Ba2Ag4SnGe3 [Amm2]; r2SCAN; average DOS within approximately ±0.4 eV of the Fermi level 0.359 states/eV per atom; modulus of rigidity (Hill average) 32.09 GPa; VRH Young's modulus 81.96 GPa; mixing energy relative to BaAg₂Sn₂ and BaAg₂Ge₂ in the I4/mmm structure 0.846 meV/atom; Poisson's ratio (Hill) 0.277; longitudinal wave velocity of the polycrystalline aggregate 3.797 km/s
Hf₃CuGa₃ [C2/m], Ta_Hf center (9-fold site), 1 in 18; r2SCAN; average DOS within approximately ±0.4 eV of the Fermi level 0.518 states/eV per atom
Ba₃ScFe₂O₉ [P3̄m1], Vac_Ba⁰ center (site 1 of 2), 30-atom cell; OFR2; average DOS within approximately ±0.4 eV of the Fermi level 0.300 states/eV per atom; spin polarisation near the Fermi level -48.89 %; M_tot per cell 12.09 Bohr magnetons; maximum site-projected spin moment 2.231 Bohr magnetons
CrRh3 [Pm-3m], Cd substituting for Rh, 1 in 24; OFR2; average DOS within approximately ±0.4 eV of the Fermi level 1.065 states/eV per atom; spin polarisation near the Fermi level 25.68 %; M_tot per cell 13.23 Bohr magnetons; maximum site-projected spin moment 2.510 Bohr magnetons
BaPtGaSn₂ [I4mm], Sb_Sn center, 25% Sb; LDA; average DOS within approximately ±0.4 eV of the Fermi level 0.332 states/eV per atom
TaTiRu₂Ni₂Pt₂ [Cmmm]; vdW-DF2; average DOS within approximately ±0.4 eV of the Fermi level 0.824 states/eV per atom
Ca₂Cu₃Ga [P6₃/mmc]; HSE06; average DOS within approximately ±0.4 eV of the Fermi level 0.343 states/eV per atom
FeAl [Pm3̄m], Hg_Al center, 6.25% Hg; PBEsol; average DOS within approximately ±0.4 eV of the Fermi level 1.149 states/eV per atom; spin polarisation near the Fermi level -56.93 %; M_tot per cell 11.28 Bohr magnetons; maximum site-projected spin moment 0.876 Bohr magnetons
SrRh₂B₂N [I4/mmm], B_N⁰ center, 30-atom cell; LDA; average DOS within approximately ±0.4 eV of the Fermi level 0.339 states/eV per atom
Nb₂Pt₉Au [P4/mmm]; PBEsol; average DOS within approximately ±0.4 eV of the Fermi level 0.521 states/eV per atom
Ba3LaAg4 [P4/mmm], neutral Ba-on-La antisite, 32-atom cell; r2SCAN+rVV10; average DOS within approximately ±0.4 eV of the Fermi level 0.798 states/eV per atom
Mo₂PtAl₉ [R3]; r2SCAN+D3(BJ)-ATM; average DOS within approximately ±0.4 eV of the Fermi level 0.369 states/eV per atom
Ag₇Al₃ [P1], Vac_Ag⁰ center (site 5 of 7), 30-atom cell; HSE06; average DOS within approximately ±0.4 eV of the Fermi level 0.241 states/eV per atom
ordered Ge₂.₅Si₄.₅C [Pmm2], Vac_Si⁰ center (site 6 of 6), 32-atom cell; r2SCAN+SOC; average DOS within approximately ±0.4 eV of the Fermi level 0.165 states/eV per atom
SrY3In4 [P4/mmm], neutral Y-on-In antisite, 32-atom cell; PBEsol; average DOS within approximately ±0.4 eV of the Fermi level 0.775 states/eV per atom
Ru₃Co₅ [Cmm2]; r2SCAN; average DOS within approximately ±0.4 eV of the Fermi level 1.085 states/eV per atom; spin polarisation near the Fermi level -13.76 %; maximum site-projected spin moment 1.881 Bohr magnetons